First-principles data

AFQMC on the volume (with the RPA's size correction) gives AgAsTeO6 (P-31c) a bulk modulus by AFQMC of 65.7 GPa, a volume by AFQMC of 12.75 Å³ per atom and a correction by AFQMC to the volume of -0.9 %.
AFQMC on the volume (with the RPA's size correction) gives AlBa4SbO8 (Cmmm) a bulk modulus by AFQMC of 111.3 GPa, a volume by AFQMC of 15.22 Å³ per atom and a correction by AFQMC to the volume of -0.8 %.